DFT results

Q: What does r²SCAN give for ScNiRhZn (F4̄3m, #216)?
A: The bare conduction-electron plasma energy E_p is 3.86 eV, the lowest plasmon frequency is 13.75 eV, the plasmonic figure of merit −ε′/ε″ at 633 nm is 0.19, the fraction of incident sunlight absorbed by an opaque specimen is 40 %, the daylight transmittance of a 10 nm film is 31 % and the mean imaginary dielectric constant ε₂ due to interband transitions at wavelengths of 800 to 2500 nm is 41.